Computed values

Crystal & Case & Method & Remark & Bader charge of the reacting Pt atom at the transition state [e] & Bader charge of the reacting Hf atom at the transition state [e] & Bader charge of the reacting Cl atom at the transition state [e] \\
\hline
bare Pt(111) & reaction HfCl4 → HfCl3* + Cl* at a full inhibitor layer of (dimethylamino)trimethylsilane (bound by SiMe3(NMe2) → SiC5H14N* + ½ H2; 1.8 per nm²), less one molecule per cell,, 1.67 nm² cell & r²SCAN+rVV10 & an unconfirmed saddle & 0.12 & 2.28 & -0.45 \\